MACE-MPA-0 (machine-learned potential) predicts that the (11-20) surface of Ta3AsP2 (P-6m2) (8.3 Å film) has a surface energy per unit area of 1.9 J/m2.